Relaxed structures from a DFT study of Y on Ga's site at the threading edge (a-type) dislocation in GaN (P63mc)

They can include metastable forms and reference structures, such as a clean host or a free molecule. Learned potentials proposed many of the starting structures, and made any amorphous part.

The defect in the dipole's cell (Ga339N340Y, charge -1), relaxed in r2SCAN:
680
Lattice="27.1054 0 -0.0001 1.511 27.6512 -0.0001 0 0 10.3674" pbc="T T T"
Ga 17.973 9.801 0.002
Ga 21.073 9.771 0.002
Ga 14.909 9.935 0.001
Ga 24.164 9.853 0.002
Ga 11.893 10.121 0.001
Ga 27.193 10.05 0.001
Ga 19.516 12.539 0.004
Ga 22.577 12.565 0.003
Ga 16.492 12.684 0.002
Ga 25.584 12.77 0.001
Ga 13.495 12.884 0.001
Ga 1.441 13.059 -0.001
Ga 10.522 13.115 0.001
Ga 4.449 13.263 0
Ga 7.511 13.281 0
Ga 21.035 15.253 0.002
Ga 18.045 15.412 0.002
Ga 24.013 15.472 0.001
Ga 15.068 15.648 0.002
Ga 26.976 15.769 0
Ga 12.072 15.852 0.003
Ga 2.891 15.971 0.002
Ga 9.04 16.007 0.003
Ga 5.964 16.051 0.002
Ga 19.643 18.078 -0.001
Ga 22.41 18.119 0.001
Ga 16.712 18.394 0.007
Ga 25.327 18.479 0.002
Ga 13.686 18.591 0.004
Ga 1.269 18.681 0.002
Ga 10.613 18.738 0.003
Ga 4.374 18.792 0.002
Ga 7.5 18.81 0.002
Ga 15.543 21.271 0.003
Ga 9.108 21.537 -0.001
Ga 14.114 24.072 0
Ga 15.929 26.667 -0.001
N 17.976 9.81 1.947
N 21.076 9.778 1.946
N 14.905 9.945 1.948
N 24.169 9.862 1.945
N 11.876 10.136 1.946
N 27.21 10.062 1.943
N 3.035 10.379 1.924
N 8.941 10.414 1.925
N 5.987 10.648 1.901
N 19.523 12.555 1.939
N 22.571 12.581 1.938
N 16.498 12.693 1.943
N 25.577 12.782 1.94
N 13.502 12.899 1.946
N 1.433 13.069 1.937
N 10.528 13.126 1.94
N 4.435 13.291 1.93
N 7.523 13.309 1.931
N 21.035 15.286 1.922
N 18.039 15.412 1.934
N 24.013 15.483 1.933
N 15.067 15.656 1.945
N 26.97 15.783 1.941
N 12.078 15.866 1.945
N 2.882 15.987 1.94
N 9.05 16.023 1.942
N 5.965 16.064 1.941
N 19.572 18.072 1.913
N 22.472 18.153 1.916
N 16.656 18.383 1.942
N 25.364 18.496 1.937
N 13.664 18.602 1.946
N 1.284 18.691 1.942
N 10.609 18.747 1.946
N 4.379 18.796 1.945
N 7.502 18.814 1.946
N 18.475 20.974 1.876
N 23.476 21.178 1.93
N 26.591 21.339 1.946
N 2.683 21.48 1.949
N 21.365 23.761 1.91
N 17.315 23.936 1.922
N 19.528 1.524 1.961
N 16.199 1.574 1.962
N 22.885 1.601 1.959
N 26.268 1.741 1.959
N 12.811 1.753 1.961
N 2.568 1.918 1.962
N 9.419 1.927 1.964
N 5.997 2.091 1.97
N 17.885 4.274 1.957
N 21.168 4.265 1.957
N 24.484 4.35 1.957
N 14.591 4.364 1.959
N 0.738 4.506 1.96
N 11.242 4.536 1.961
N 4.17 4.713 1.969
N 7.82 4.728 1.97
N 19.525 7.007 1.953
N 22.735 7.034 1.953
N 16.324 7.069 1.954
N 13.123 7.206 1.955
N 25.959 7.154 1.953
N 2.094 7.369 1.951
N 9.892 7.41 1.952
N 5.211 7.798 1.951
N 6.779 7.806 1.952
N 15.444 21.281 1.953
N 12.287 21.439 1.951
N 5.895 21.547 1.951
N 9.1 21.532 1.952
N 24.656 23.923 1.958
N 14.076 24.062 1.959
N 27.99 24.089 1.955
N 4.208 24.225 1.956
N 10.785 24.21 1.957
N 7.502 24.268 1.957
N 19.366 26.407 1.973
N 22.787 26.522 1.961
N 15.909 26.663 1.963
N 26.177 26.659 1.958
N 2.459 26.823 1.959
N 12.54 26.818 1.96
N 5.835 26.971 1.962
N 9.175 26.97 1.963
Y 19.276 22.948 2.44
Ga 19.867 19.886 2.501
Ga 22.117 19.991 2.498
Ga 17.858 0.647 2.585
Ga 21.226 0.709 2.59
Ga 14.462 0.839 2.592
Ga 24.608 0.841 2.588
Ga 0.901 1.009 2.589
Ga 11.079 1.006 2.59
Ga 4.313 1.175 2.587
Ga 7.679 1.174 2.587
Ga 16.223 3.426 2.588
Ga 19.522 3.375 2.588
Ga 22.845 3.439 2.589
Ga 12.879 3.589 2.59
Ga 26.196 3.576 2.589
Ga 2.489 3.757 2.593
Ga 9.498 3.768 2.593
Ga 5.997 3.969 2.594
Ga 17.91 6.116 2.591
Ga 21.137 6.106 2.591
Ga 14.688 6.207 2.59
Ga 24.379 6.185 2.59
Ga 0.533 6.338 2.589
Ga 11.449 6.373 2.59
Ga 3.819 6.533 2.591
Ga 8.175 6.55 2.592
Ga 19.519 8.844 2.594
Ga 16.401 8.908 2.595
Ga 22.65 8.869 2.594
Ga 13.322 9.047 2.595
Ga 25.758 8.986 2.595
Ga 1.699 9.191 2.596
Ga 10.289 9.239 2.597
Ga 4.609 9.552 2.59
Ga 7.376 9.566 2.59
Ga 17.977 11.641 2.596
Ga 21.056 11.605 2.595
Ga 24.13 11.692 2.595
Ga 14.94 11.787 2.595
Ga 27.147 11.902 2.593
Ga 11.939 11.984 2.594
Ga 3.004 12.197 2.592
Ga 8.968 12.233 2.593
Ga 5.984 12.402 2.593
Ga 19.509 14.371 2.593
Ga 22.574 14.396 2.593
Ga 16.49 14.523 2.594
Ga 25.575 14.614 2.591
Ga 13.51 14.745 2.594
Ga 1.433 14.898 2.592
Ga 10.52 14.958 2.594
Ga 4.442 15.094 2.595
Ga 7.5 15.113 2.595
Ga 21.043 17.08 2.581
Ga 18.044 17.228 2.589
Ga 24.002 17.305 2.586
Ga 15.099 17.497 2.595
Ga 26.934 17.619 2.592
Ga 12.097 17.704 2.593
Ga 2.858 17.809 2.593
Ga 9.041 17.847 2.594
Ga 5.946 17.885 2.593
Ga 16.907 20.199 2.592
Ga 25.088 20.313 2.583
Ga 13.821 20.437 2.588
Ga 1.123 20.515 2.585
Ga 4.307 20.624 2.588
Ga 7.496 20.644 2.59
Ga 10.672 20.578 2.589
Ga 23.03 22.977 2.581
Ga 15.686 23.115 2.585
Ga 26.368 23.162 2.583
Ga 2.58 23.312 2.585
Ga 12.398 23.273 2.588
Ga 5.866 23.383 2.587
Ga 9.131 23.369 2.588
Ga 21.15 25.593 2.583
Ga 17.541 25.727 2.589
Ga 24.523 25.753 2.584
Ga 14.185 25.896 2.587
Ga 27.909 25.92 2.586
Ga 4.177 26.066 2.587
Ga 7.505 26.113 2.587
Ga 10.828 26.052 2.587
N 16.222 3.446 4.55
N 19.524 3.393 4.549
N 22.838 3.451 4.55
N 26.184 3.593 4.549
N 17.914 6.122 4.544
N 21.13 6.114 4.544
N 14.712 6.21 4.543
N 24.352 6.189 4.542
N 0.45 6.33 4.539
N 11.534 6.361 4.54
N 3.56 6.494 4.52
N 8.437 6.51 4.521
N 19.516 8.84 4.539
N 16.403 8.9 4.539
N 22.643 8.864 4.538
N 13.34 9.034 4.537
N 25.741 8.975 4.535
N 1.66 9.172 4.531
N 10.33 9.218 4.533
N 4.537 9.539 4.502
N 7.451 9.553 4.502
N 17.966 11.626 4.535
N 21.055 11.593 4.534
N 24.138 11.676 4.533
N 14.935 11.773 4.537
N 27.153 11.886 4.533
N 11.937 11.967 4.537
N 3 12.193 4.524
N 8.974 12.228 4.525
N 5.985 12.368 4.513
N 19.497 14.345 4.525
N 22.586 14.37 4.524
N 16.487 14.516 4.533
N 25.584 14.601 4.529
N 13.507 14.732 4.538
N 1.44 14.888 4.531
N 10.514 14.947 4.535
N 4.448 15.078 4.529
N 7.494 15.096 4.53
N 21.036 17.011 4.497
N 18.075 17.233 4.518
N 23.985 17.294 4.516
N 15.131 17.498 4.54
N 26.919 17.609 4.534
N 12.106 17.694 4.54
N 2.854 17.8 4.536
N 9.04 17.837 4.538
N 5.944 17.877 4.537
N 20.226 19.85 4.549
N 21.8 19.876 4.537
N 24.942 20.302 4.539
N 13.882 20.434 4.547
N 28.184 20.515 4.543
N 4.294 20.627 4.544
N 7.496 20.646 4.544
N 10.689 20.578 4.546
N 2.568 23.325 4.549
N 5.864 23.394 4.548
N 9.137 23.378 4.549
N 17.853 0.688 4.551
N 21.213 0.709 4.556
N 14.471 0.849 4.555
N 24.6 0.861 4.552
N 0.896 1.034 4.553
N 11.084 1.026 4.555
N 4.316 1.206 4.558
N 7.676 1.203 4.558
N 12.89 3.6 4.551
N 2.473 3.77 4.557
N 9.514 3.779 4.558
N 5.997 4.029 4.57
N 17.11 20.233 4.555
N 22.901 22.963 4.565
N 15.765 23.119 4.563
N 26.325 23.168 4.552
N 12.423 23.282 4.553
N 21.059 25.579 4.564
N 17.599 25.73 4.56
N 24.494 25.762 4.552
N 14.2 25.913 4.553
N 27.899 25.941 4.551
N 4.177 26.09 4.552
N 7.506 26.131 4.552
N 10.829 26.072 4.554
N 19.218 22.938 4.693
Ga 4.884 7.714 5.086
Ga 7.109 7.726 5.087
Ga 19.527 1.548 5.178
Ga 16.193 1.603 5.179
Ga 22.876 1.612 5.18
Ga 12.818 1.765 5.181
Ga 26.26 1.762 5.18
Ga 2.562 1.939 5.179
Ga 9.426 1.944 5.18
Ga 5.997 2.123 5.177
Ga 17.885 4.285 5.179
Ga 21.166 4.279 5.179
Ga 14.595 4.376 5.177
Ga 24.474 4.36 5.178
Ga 0.717 4.514 5.175
Ga 11.264 4.54 5.175
Ga 4.125 4.736 5.181
Ga 7.868 4.749 5.182
Ga 19.523 7.009 5.181
Ga 22.721 7.036 5.18
Ga 16.335 7.068 5.181
Ga 13.168 7.201 5.178
Ga 25.913 7.151 5.179
Ga 1.947 7.356 5.179
Ga 10.042 7.395 5.179
Ga 17.973 9.801 5.186
Ga 21.073 9.771 5.186
Ga 14.909 9.935 5.185
Ga 24.164 9.853 5.186
Ga 11.893 10.121 5.185
Ga 27.193 10.05 5.184
Ga 3.011 10.376 5.179
Ga 8.967 10.409 5.18
Ga 5.989 10.571 5.168
Ga 19.516 12.54 5.188
Ga 22.577 12.566 5.187
Ga 16.492 12.684 5.186
Ga 25.584 12.77 5.184
Ga 13.496 12.885 5.185
Ga 1.44 13.059 5.183
Ga 10.523 13.115 5.185
Ga 4.449 13.263 5.184
Ga 7.511 13.281 5.184
Ga 21.034 15.255 5.187
Ga 18.046 15.413 5.186
Ga 24.013 15.473 5.184
Ga 15.07 15.65 5.187
Ga 26.976 15.769 5.184
Ga 12.072 15.853 5.187
Ga 2.891 15.971 5.186
Ga 9.041 16.007 5.187
Ga 5.964 16.051 5.186
Ga 19.638 18.083 5.185
Ga 22.408 18.12 5.18
Ga 16.718 18.401 5.19
Ga 25.325 18.48 5.187
Ga 13.688 18.593 5.188
Ga 1.268 18.682 5.186
Ga 10.614 18.739 5.187
Ga 4.374 18.792 5.186
Ga 7.5 18.81 5.186
Ga 18.835 21.109 5.224
Ga 23.22 21.14 5.175
Ga 15.554 21.277 5.179
Ga 26.508 21.333 5.178
Ga 12.324 21.44 5.183
Ga 2.657 21.487 5.181
Ga 9.109 21.537 5.183
Ga 5.89 21.554 5.182
Ga 21.056 23.702 5.23
Ga 17.521 23.886 5.218
Ga 24.576 23.921 5.184
Ga 14.129 24.071 5.182
Ga 27.966 24.104 5.18
Ga 4.203 24.244 5.18
Ga 10.799 24.224 5.182
Ga 7.504 24.283 5.181
Ga 19.353 26.482 5.172
Ga 22.747 26.503 5.18
Ga 15.933 26.657 5.183
Ga 26.16 26.674 5.181
Ga 2.454 26.847 5.18
Ga 12.549 26.835 5.181
Ga 5.839 26.995 5.179
Ga 9.175 26.991 5.18
N 19.527 1.528 7.144
N 16.197 1.58 7.145
N 22.873 1.584 7.144
N 12.817 1.744 7.145
N 26.262 1.735 7.143
N 2.566 1.916 7.146
N 9.422 1.924 7.147
N 17.885 4.274 7.141
N 21.169 4.265 7.14
N 24.48 4.343 7.141
N 14.59 4.365 7.142
N 0.736 4.503 7.144
N 11.245 4.533 7.145
N 19.525 7.007 7.136
N 22.735 7.033 7.136
N 16.324 7.069 7.137
N 13.122 7.207 7.138
N 25.958 7.152 7.137
N 2.094 7.368 7.135
N 9.893 7.41 7.136
N 5.211 7.798 7.135
N 6.779 7.806 7.135
N 17.976 9.811 7.131
N 21.076 9.779 7.13
N 14.905 9.947 7.132
N 24.169 9.862 7.129
N 11.876 10.137 7.129
N 27.21 10.06 7.127
N 3.035 10.379 7.108
N 8.941 10.414 7.109
N 5.987 10.648 7.085
N 19.523 12.557 7.123
N 22.57 12.582 7.122
N 16.499 12.696 7.127
N 25.578 12.78 7.124
N 13.504 12.904 7.13
N 1.433 13.069 7.121
N 10.529 13.128 7.123
N 4.435 13.291 7.114
N 7.523 13.309 7.115
N 21.032 15.29 7.107
N 18.04 15.419 7.119
N 24.017 15.477 7.116
N 15.074 15.669 7.13
N 26.97 15.783 7.125
N 12.08 15.869 7.128
N 2.883 15.987 7.124
N 9.052 16.024 7.126
N 5.966 16.064 7.125
N 19.564 18.097 7.097
N 22.48 18.131 7.093
N 16.679 18.419 7.124
N 25.363 18.496 7.122
N 13.672 18.608 7.13
N 1.284 18.692 7.126
N 10.614 18.748 7.13
N 4.38 18.797 7.129
N 7.504 18.815 7.13
N 23.471 21.167 7.105
N 15.468 21.287 7.127
N 26.586 21.338 7.128
N 12.301 21.439 7.135
N 2.681 21.48 7.133
N 5.896 21.547 7.135
N 9.105 21.532 7.136
N 24.591 23.907 7.144
N 14.118 24.058 7.142
N 27.974 24.084 7.14
N 4.205 24.224 7.14
N 10.798 24.208 7.142
N 7.505 24.267 7.141
N 19.356 26.452 7.145
N 22.739 26.47 7.147
N 15.933 26.634 7.146
N 26.161 26.645 7.144
N 2.454 26.819 7.143
N 12.549 26.812 7.145
N 5.835 26.97 7.146
N 9.178 26.968 7.147
N 5.997 2.09 7.154
N 4.17 4.712 7.152
N 7.821 4.726 7.153
N 18.57 21.14 7.158
N 21.06 23.641 7.203
N 17.496 23.877 7.187
Ga 19.907 19.919 7.687
Ga 22.135 19.961 7.673
Ga 17.856 0.664 7.771
Ga 21.208 0.681 7.767
Ga 14.47 0.824 7.772
Ga 24.6 0.832 7.771
Ga 0.898 1.006 7.773
Ga 11.083 1.001 7.774
Ga 4.312 1.174 7.771
Ga 7.68 1.173 7.771
Ga 16.221 3.429 7.772
Ga 19.525 3.376 7.772
Ga 22.84 3.429 7.772
Ga 12.882 3.584 7.773
Ga 26.194 3.572 7.772
Ga 2.488 3.755 7.777
Ga 9.499 3.767 7.777
Ga 5.997 3.968 7.777
Ga 17.91 6.116 7.775
Ga 21.137 6.105 7.774
Ga 14.687 6.208 7.774
Ga 24.378 6.181 7.773
Ga 0.532 6.337 7.773
Ga 11.45 6.372 7.773
Ga 3.818 6.532 7.774
Ga 8.175 6.549 7.775
Ga 19.519 8.844 7.778
Ga 16.401 8.908 7.779
Ga 22.65 8.868 7.778
Ga 13.323 9.048 7.779
Ga 25.757 8.985 7.779
Ga 1.699 9.19 7.78
Ga 10.29 9.239 7.78
Ga 4.609 9.552 7.773
Ga 7.376 9.566 7.773
Ga 17.977 11.642 7.779
Ga 21.055 11.606 7.778
Ga 24.129 11.692 7.778
Ga 14.941 11.789 7.779
Ga 27.148 11.9 7.776
Ga 11.941 11.987 7.777
Ga 3.004 12.197 7.776
Ga 8.969 12.233 7.777
Ga 5.984 12.403 7.776
Ga 19.508 14.373 7.777
Ga 22.572 14.398 7.776
Ga 16.492 14.528 7.777
Ga 25.577 14.61 7.775
Ga 13.515 14.752 7.777
Ga 1.434 14.898 7.776
Ga 10.522 14.959 7.777
Ga 4.442 15.095 7.778
Ga 7.502 15.113 7.779
Ga 21.034 17.088 7.761
Ga 18.048 17.238 7.774
Ga 24.007 17.295 7.771
Ga 15.116 17.516 7.776
Ga 26.935 17.619 7.775
Ga 12.104 17.707 7.777
Ga 2.859 17.81 7.777
Ga 9.044 17.848 7.777
Ga 5.948 17.885 7.777
Ga 16.951 20.245 7.766
Ga 25.086 20.313 7.767
Ga 13.84 20.442 7.77
Ga 1.121 20.516 7.769
Ga 4.307 20.625 7.772
Ga 7.498 20.645 7.773
Ga 10.68 20.58 7.773
Ga 19.154 22.91 7.819
Ga 22.948 22.935 7.758
Ga 15.735 23.107 7.765
Ga 26.341 23.158 7.762
Ga 2.573 23.311 7.768
Ga 12.418 23.273 7.769
Ga 5.866 23.383 7.77
Ga 9.138 23.368 7.771
Ga 21.052 25.558 7.763
Ga 17.595 25.721 7.772
Ga 24.496 25.738 7.768
Ga 14.198 25.892 7.773
Ga 27.901 25.917 7.77
Ga 4.175 26.065 7.77
Ga 7.506 26.112 7.771
Ga 10.832 26.05 7.771
N 17.854 0.686 9.742
N 21.216 0.717 9.733
N 14.469 0.853 9.735
N 24.601 0.863 9.734
N 0.896 1.034 9.736
N 11.084 1.026 9.738
N 4.316 1.206 9.741
N 7.676 1.204 9.742
N 16.222 3.447 9.734
N 19.524 3.394 9.734
N 22.839 3.455 9.731
N 12.89 3.602 9.734
N 26.185 3.594 9.732
N 2.473 3.771 9.74
N 9.514 3.779 9.741
N 17.914 6.122 9.728
N 21.13 6.114 9.728
N 14.712 6.21 9.727
N 24.353 6.19 9.726
N 0.45 6.331 9.722
N 11.534 6.362 9.723
N 3.56 6.494 9.703
N 8.437 6.51 9.704
N 19.516 8.84 9.722
N 16.403 8.9 9.722
N 22.643 8.864 9.721
N 13.34 9.034 9.721
N 25.741 8.975 9.719
N 1.66 9.172 9.715
N 10.33 9.218 9.716
N 4.537 9.539 9.685
N 7.451 9.553 9.686
N 17.966 11.626 9.718
N 21.055 11.593 9.717
N 24.138 11.676 9.716
N 14.934 11.773 9.72
N 27.153 11.886 9.717
N 11.937 11.967 9.72
N 3 12.193 9.707
N 8.974 12.228 9.709
N 5.985 12.368 9.696
N 19.497 14.344 9.708
N 22.587 14.369 9.707
N 16.487 14.515 9.716
N 25.585 14.6 9.714
N 13.506 14.731 9.721
N 1.44 14.888 9.715
N 10.514 14.947 9.718
N 4.448 15.078 9.712
N 7.494 15.096 9.713
N 21.041 17.008 9.678
N 18.075 17.234 9.704
N 23.985 17.293 9.701
N 15.129 17.496 9.72
N 26.92 17.608 9.717
N 12.105 17.693 9.723
N 2.854 17.8 9.719
N 9.039 17.837 9.722
N 5.943 17.877 9.72
N 20.238 19.838 9.724
N 21.811 19.874 9.726
N 17.08 20.221 9.712
N 24.945 20.302 9.725
N 13.877 20.433 9.73
N 28.185 20.515 9.727
N 4.294 20.627 9.727
N 7.495 20.646 9.727
N 10.687 20.577 9.728
N 22.938 22.953 9.716
N 15.734 23.107 9.725
N 26.332 23.167 9.729
N 2.569 23.325 9.731
N 12.417 23.282 9.732
N 5.864 23.394 9.731
N 9.136 23.378 9.732
N 21.067 25.609 9.732
N 17.596 25.75 9.735
N 24.497 25.765 9.736
N 14.199 25.913 9.738
N 27.9 25.942 9.734
N 4.177 26.09 9.735
N 7.506 26.131 9.735
N 10.828 26.073 9.737
N 5.997 4.029 9.753
N 19.202 22.932 9.84
Ga 4.884 7.714 10.27
Ga 7.109 7.726 10.27
Ga 18.792 21.052 10.339
Ga 21.193 23.749 10.339
Ga 19.528 1.549 10.362
Ga 16.193 1.602 10.363
Ga 22.878 1.617 10.361
Ga 12.817 1.768 10.363
Ga 26.262 1.763 10.363
Ga 2.563 1.939 10.363
Ga 9.426 1.945 10.363
Ga 5.997 2.123 10.361
Ga 17.885 4.286 10.362
Ga 21.167 4.279 10.363
Ga 14.595 4.376 10.361
Ga 24.475 4.362 10.361
Ga 0.717 4.515 10.358
Ga 11.263 4.541 10.359
Ga 4.125 4.736 10.365
Ga 7.867 4.749 10.365
Ga 19.523 7.009 10.365
Ga 22.721 7.036 10.364
Ga 16.335 7.068 10.364
Ga 13.168 7.201 10.362
Ga 25.914 7.152 10.362
Ga 1.947 7.357 10.362
Ga 10.042 7.395 10.362
Ga 3.011 10.376 10.363
Ga 8.967 10.409 10.364
Ga 5.989 10.571 10.352
Ga 23.227 21.135 10.366
Ga 26.511 21.333 10.363
Ga 12.32 21.439 10.366
Ga 2.658 21.487 10.365
Ga 5.889 21.554 10.366
Ga 17.442 23.911 10.352
Ga 24.6 23.925 10.363
Ga 27.971 24.105 10.362
Ga 4.204 24.244 10.363
Ga 10.795 24.224 10.364
Ga 7.503 24.283 10.364
Ga 19.354 26.476 10.365
Ga 22.758 26.522 10.359
Ga 26.165 26.678 10.363
Ga 2.455 26.848 10.363
Ga 12.547 26.837 10.365
Ga 5.839 26.996 10.362
Ga 9.174 26.992 10.363
